Calculated properties

Task: estimate the PBEsol result for orthorhombic Nb4CN3 (space group Amm2).
Answer: density of states within about 0.2 eV of the Fermi energy 0.389 states/eV per atom, polycrystalline shear modulus in the Voigt-Reuss-Hill approximation 200.5 GPa, E_Hill 498.7 GPa, Poisson's ratio (Hill) 0.244, longitudinal sound velocity v_l (polycrystalline) 8.498 km/s and v_t (polycrystal) 4.947 km/s

Task: estimate the r2SCAN result for monoclinic PbTi2O5 (space group C2) (constrained to the BaTi2O5 lattice) (remark: without LO-TO splitting).
Answer: ω_max(Γ) 804 cm-1

Q: What does PET-OMat-S (machine-learned potential) give for rhombohedral ordered Mg0.25Cd0.75S0.25Se0.75 (space group R3m) ((0001) biaxial strain, ε = -1%)?
A: The frequency of the lowest Γ-point optical mode (negative values denote imaginary frequencies) is 29.59 cm-1.

Task: estimate the PBEsol result for orthorhombic ordered HfS0.5Se0.5Te (space group Imm2).
Answer: ρ 7.312 g cm⁻³, nearest-neighbor distance averaged over all atoms 2.637 Å, cell length a 3.659 Å, unit-cell edge length b 12.03 Å, unit-cell edge length c 7.460 Å and average nearest-neighbor distance at the 7-coordinate Hf site 2.781 Å

Q: What does PBEsol give for monoclinic CoAuBi3 (space group P21/m) (biaxially strained by +2% in the (001) plane, cell otherwise fixed) (remark: without LO-TO splitting)?
A: The ω_max(Γ) is 226 cm-1.

Q: What does LDA give for NbTiAl (space group Imma) (on the lattice of NbVAl)?
A: The calculated band gap is 0.00 eV.

Task: estimate the r2SCAN result for tetragonal ZnRh2NiC (space group P4/mmm).
Answer: density of states within about 0.2 eV of the Fermi energy 0.225 states/eV per atom

Q: What does r2SCAN give for Mg3Hf3Ir3InGa2 (space group Imm2) (remark: doubtful)?
A: The hole effective mass m_h* harmonically averaged over directions is 0.559 m0.

Q: What does r2SCAN give for KZnSb (space group P63/mmc) (remark: without LO-TO splitting)?
A: The ω_max(Γ) is 208 cm-1.

Task: estimate the PBEsol result for orthorhombic ZnTaPt2 (space group Pmm2).
Answer: mean atomic volume 15.3 Å³/atom

Task: estimate the PBEsol result for MnPt5Fe2 (space group I4/mmm) (remark: not the ground state).
Answer: incompressibility 230 GPa

Task: estimate the LDA result for cubic Pd3Zn (space group Pm-3m).
Answer: average band velocity magnitude at E_F 3.733 10⁵ m/s